DFT results

Calculations on a Zn atom (bonded to 4 O; 2.29 Å from the defect) at an O vacancy with one H 3.3 Å away (charge -1; as H on metal; the missing O was bonded to 3 In and 1 Zn; the metals nearest to the vacant site are In at 1.7 Å, In at 2.1 Å, In at 2.5 Å, In at 2.7 Å and Zn at 3.7 Å) in a-InGaZnO (In:Ga:Zn = 3:1:2) with LAK on r2SCAN geometries (remark: such values missed their lab check; a learned potential made the glass; it may ionize in a larger cell; metals trap two of the electrons, and in HSE06 such forms are almost never as stable as charge +1) yield a nuclear quadrupole coupling constant C_Q of ⁶⁷Zn of -22.5 MHz.
Calculations on a Zn atom (bonded to 4 O; 2.33 Å from the defect) at an O vacancy holding two H (charge +2; as one H on metal and a hydroxyl; the missing O was bonded to 4 Zn; nearest metals Zn at 1.9 Å, Zn at 1.9 Å, Zn at 2.3 Å, Zn at 2.9 Å and Zn at 3.1 Å) in amorphous Ga-Zn-O with Ga:Zn = 1:5 with r2SCAN meta-GGA (remark: such values missed their lab check; a learned potential made the glass) yield a nuclear quadrupole coupling constant C_Q of ⁶⁷Zn of 24.8 MHz and an EFG asymmetry parameter η of 0.33.
Calculations on a Zn atom (bonded to 4 O at 1.89 to 2.04 Å) in a-InGaZnO (In:Ga:Zn = 5:1:6) (pristine structure from quench run 7) with r2SCAN meta-GGA (remark: such values missed their lab check; a learned potential made the glass) yield a nuclear quadrupole coupling constant C_Q of ⁶⁷Zn of 20.6 MHz and an EFG asymmetry parameter η of 0.72.
With LAK on r2SCAN geometries, we obtain for a Zn atom (bonded to 4 O; 2.94 Å from the defect) at an O vacancy with one H 2.9 Å away (charge -1; as H on metal; the missing O was bonded to 4 Zn; the metals nearest to the vacant site are Zn at 1.5 Å, Zn at 1.6 Å, Zn at 1.8 Å, Zn at 2.3 Å and Zn at 3.2 Å) in amorphous In-Zn-O with In:Zn = 1:2 (remark: such values missed their lab check; a learned potential made the glass; it may ionize in a larger cell; metals trap two of the electrons, and in HSE06 such forms are almost never as stable as charge +1) a nuclear quadrupole coupling constant C_Q of ⁶⁷Zn of 35.3 MHz.
Calculations on a Zn atom (bonded to 4 O; 2.77 Å from the defect) at an O vacancy (charge +2; the missing O was bonded to 1 In and 2 Ga; nearest metals Ga at 2.0 Å, In at 2.6 Å, Zn at 2.8 Å, Ga at 2.8 Å and Ga at 3.2 Å) in low-density a-InGaZnO₄ (ρ = 5.24 g/cm³) with r2SCAN meta-GGA (remark: such values missed their lab check; a learned potential made the glass; includes a lasting rearrangement of the glass) yield a nuclear quadrupole coupling constant C_Q of ⁶⁷Zn of -35.6 MHz and an EFG asymmetry parameter η of 0.85.
Calculations on a Zn atom (bonded to 4 O at 1.92 to 2.07 Å) in amorphous In-Zn-O with In:Zn = 2:1 (pristine structure from quench run 3) with r2SCAN meta-GGA (remark: such values missed their lab check; a learned potential made the glass) yield a nuclear quadrupole coupling constant C_Q of ⁶⁷Zn of 21.0 MHz and an EFG asymmetry parameter η of 0.18.
Calculations on a Zn atom (bonded to 5 O; 3.64 Å from the defect) at an O vacancy with one H 3.9 Å away (charge -1; as H on metal; the missing O was bonded to 1 In and 2 Ga; the metals nearest to the vacant site are In at 1.4 Å, Ga at 1.7 Å, Zn at 2.2 Å, Ga at 2.8 Å and Zn at 3.6 Å) in a-InGaZnO (In:Ga:Zn = 1:2:1) with r2SCAN meta-GGA (remark: such values missed their lab check; a learned potential made the glass; metals trap two of the electrons, and in HSE06 such forms are almost never as stable as charge +1) yield a nuclear quadrupole coupling constant C_Q of ⁶⁷Zn of -23.3 MHz and an EFG asymmetry parameter η of 0.82.
With HSE06 on r2SCAN geometries, we obtain for a Zn atom (bonded to 4 O; 3.24 Å from the defect) at an O vacancy holding one H (charge +1; as H on metal; the missing O was bonded to 2 In, 1 Ga and 1 Zn; nearest metals Ga at 1.7 Å, In at 2.2 Å, In at 2.5 Å, Zn at 2.5 Å and Ga at 3.2 Å) in a-InGaZnO (In:Ga:Zn = 2:1:3) (remark: such values missed their lab check; a learned potential made the glass; the sign means little, as η is near 1) a nuclear quadrupole coupling constant C_Q of ⁶⁷Zn of 30.0 MHz.
Calculations on a Zn atom (bonded to 4 O at 1.89 to 2.04 Å) in amorphous In-Zn oxide (In:Zn = 1:1) (defect-free, quenched sample 7) with r2SCAN meta-GGA (remark: such values missed their lab check; a learned potential made the glass) yield a nuclear quadrupole coupling constant C_Q of ⁶⁷Zn of 19.2 MHz and an EFG asymmetry parameter η of 0.80.
Calculations on a Zn atom (bonded to 4 O; 3.16 Å from the defect) at interstitial H (charge -1; as H on metal; nearest metals Zn at 1.7 Å, Zn at 1.7 Å, Zn at 3.2 Å, Ga at 3.3 Å and Ga at 3.3 Å) in amorphous Ga-Zn oxide (Ga:Zn = 1:1) with HSE06 on r2SCAN geometries (remark: such values missed their lab check; a learned potential made the glass; usually not the lowest form at this charge) yield a nuclear quadrupole coupling constant C_Q of ⁶⁷Zn of 16.6 MHz.
Calculations on a Zn atom (bonded to 4 O; 2.49 Å from the defect) at interstitial H (charge -1; as a hydroxyl; nearest metals Ga at 2.4 Å, Zn at 2.5 Å, Ga at 2.7 Å, Zn at 2.8 Å and Ga at 2.9 Å) in amorphous Ga-Zn-O with Ga:Zn = 2:1 with r2SCAN meta-GGA (remark: such values missed their lab check; a learned potential made the glass; metals trap two of the electrons; includes a lasting rearrangement of the glass; the sign means little, as η is near 1) yield a nuclear quadrupole coupling constant C_Q of ⁶⁷Zn of -31.6 MHz and an EFG asymmetry parameter η of 0.98.
With LAK on r2SCAN geometries, we obtain for a Zn atom (bonded to 4 O; to 3 O without the defect; 2.44 Å from the defect) at an O vacancy holding two H (charge +2; as one H on metal and a hydroxyl; the missing O was bonded to 3 Ga; nearest metals Ga at 1.8 Å, Ga at 1.8 Å, Ga at 2.5 Å, Ga at 3.3 Å and Ga at 3.4 Å) in amorphous Ga-Zn oxide (Ga:Zn = 5:1) (remark: such values missed their lab check; a learned potential made the glass) a nuclear quadrupole coupling constant C_Q of ⁶⁷Zn of 31.0 MHz.
Calculations on a Zn atom (bonded to 4 O; 3.57 Å from the defect) at an O vacancy holding one H (charge -1; as H on metal; the missing O was bonded to 1 In, 1 Ga and 2 Zn; nearest metals In at 2.0 Å, Zn at 2.0 Å, Zn at 2.1 Å, Ga at 2.2 Å and Zn at 3.4 Å) in amorphous In-Ga-Zn oxide (In:Ga:Zn = 1:1:2) with LAK on r2SCAN geometries (remark: such values missed their lab check; a learned potential made the glass; metals trap two of the electrons, and in HSE06 such forms are almost never as stable as charge +1) yield a nuclear quadrupole coupling constant C_Q of ⁶⁷Zn of -20.0 MHz.
Calculations on a Zn atom (neighbours O at 1.85, 1.97, 2.05 and 2.29 Å; nearest metal Zn at 2.67 Å; 2.03 Å from the defect) at an O vacancy (charge +2; the missing O was bonded to 4 Zn; nearest metals Zn at 1.9 Å, Zn at 2.0 Å, Zn at 2.1 Å, Zn at 2.9 Å and Zn at 3.3 Å) in amorphous In-Zn-O with In:Zn = 1:5 with LAK on r2SCAN geometries (remark: such values missed their lab check; a learned potential made the glass; the sign means little, as η is near 1) yield a nuclear quadrupole coupling constant C_Q of ⁶⁷Zn of 39.5 MHz and an EFG asymmetry parameter η of 0.95.
Calculations on a Zn atom (bonded to 4 O at 1.95 to 2.00 Å) (the higher in coupling of 2 such) in amorphous In-Zn-O with In:Zn = 1:3 (pristine structure from quench run 7) with r2SCAN meta-GGA (remark: such values missed their lab check; a learned potential made the glass) yield a nuclear quadrupole coupling constant C_Q of ⁶⁷Zn of 17.0 MHz and an EFG asymmetry parameter η of 0.40.
With LAK on r2SCAN geometries, we obtain for a Zn atom (bonded to 4 O; 3.90 Å from the defect) at interstitial H (charge -1; as a hydroxyl; nearest metals Ga at 2.4 Å, In at 2.7 Å, Ga at 2.8 Å, Ga at 3.0 Å and Ga at 3.0 Å) in amorphous In-Ga-Zn oxide (In:Ga:Zn = 3:2:1) (remark: such values missed their lab check; a learned potential made the glass; metals trap two of the electrons, and in HSE06 such forms are almost never as stable as charge +1) a nuclear quadrupole coupling constant C_Q of ⁶⁷Zn of -23.4 MHz.
With LAK on r2SCAN geometries, we obtain for a Zn atom (bonded to 4 O; 3.45 Å from the defect) at an O vacancy holding two H (charge 0; as two H on metals; the missing O was bonded to 2 In, 1 Ga and 1 Zn; nearest metals Zn at 2.1 Å, Ga at 2.1 Å, In at 2.2 Å, In at 2.3 Å and In at 3.4 Å) in a-InGaZnO (In:Ga:Zn = 5:1:3) (remark: such values missed their lab check; a learned potential made the glass) a nuclear quadrupole coupling constant C_Q of ⁶⁷Zn of 26.3 MHz.
Calculations on a Zn atom (bonded to 4 O; 3.95 Å from the defect) at an O vacancy (charge +2; the missing O was bonded to 1 Ga and 2 Zn; nearest metals Zn at 1.7 Å, Ga at 2.6 Å, Zn at 3.1 Å, Zn at 3.2 Å and Ga at 3.3 Å) in amorphous Ga-Zn-O with Ga:Zn = 1:2 with r2SCAN meta-GGA (remark: such values missed their lab check; a learned potential made the glass) yield a nuclear quadrupole coupling constant C_Q of ⁶⁷Zn of 48.0 MHz and an EFG asymmetry parameter η of 0.17.
Calculations on a Zn atom (bonded to 4 O; 1.94 Å from the defect) at an O vacancy (charge +2; the missing O was bonded to 2 In and 1 Zn; nearest metals Zn at 1.9 Å, In at 2.2 Å, In at 2.3 Å, In at 3.2 Å and In at 3.5 Å) in amorphous In-Ga-Zn oxide (In:Ga:Zn = 10:1:1) with r2SCAN meta-GGA (remark: such values missed their lab check; a learned potential made the glass) yield a nuclear quadrupole coupling constant C_Q of ⁶⁷Zn of -22.1 MHz and an EFG asymmetry parameter η of 0.39.
With LAK on r2SCAN geometries, we obtain for a Zn atom (neighbours O at 1.85, 1.90 and 1.92 Å; nearest metal Zn at 3.07 Å; 2.31 Å from the defect) at an O vacancy (charge +2; the missing O was bonded to 1 Ga and 3 Zn; nearest metals Zn at 2.3 Å, Zn at 2.5 Å, Zn at 2.6 Å, Ga at 2.8 Å and Zn at 3.2 Å) in a-InGaZnO (In:Ga:Zn = 1:3:6) (remark: such values missed their lab check; a learned potential made the glass; includes a lasting rearrangement of the glass) a nuclear quadrupole coupling constant C_Q of ⁶⁷Zn of 56.0 MHz and an EFG asymmetry parameter η of 0.11.
Calculations on a Zn atom (bonded to 4 O; 3.67 Å from the defect) at an O vacancy with one H 3.6 Å away (charge -1; as H on metal; the missing O was bonded to 2 In and 1 Zn; the metals nearest to the vacant site are In at 1.6 Å, In at 2.1 Å, In at 2.2 Å, Zn at 2.6 Å and Zn at 3.1 Å) in a-InGaZnO (In:Ga:Zn = 3:1:1) with r2SCAN meta-GGA (remark: such values missed their lab check; a learned potential made the glass; it may ionize in a larger cell; metals trap two of the electrons, and in HSE06 such forms are almost never as stable as charge +1) yield a nuclear quadrupole coupling constant C_Q of ⁶⁷Zn of 19.4 MHz and an EFG asymmetry parameter η of 0.72.
Calculations on a Zn atom (bonded to 5 O; 3.85 Å from the defect) at an O vacancy holding one H (charge +1; as H on metal; the missing O was bonded to 1 Ga and 2 Zn; nearest metals Ga at 1.8 Å, Zn at 2.1 Å, Zn at 2.8 Å, Zn at 3.2 Å and Zn at 3.3 Å) in a-InGaZnO (In:Ga:Zn = 1:1:4) with LAK on r2SCAN geometries (remark: such values missed their lab check; a learned potential made the glass) yield a nuclear quadrupole coupling constant C_Q of ⁶⁷Zn of 16.7 MHz.
With HSE06 on r2SCAN geometries, we obtain for a Zn atom (bonded to 4 O at 1.88 to 2.11 Å) in amorphous In-Ga-Zn oxide (In:Ga:Zn = 2:3:1) (defect-free, quenched sample 7) (remark: such values missed their lab check; a learned potential made the glass) a nuclear quadrupole coupling constant C_Q of ⁶⁷Zn of 24.8 MHz.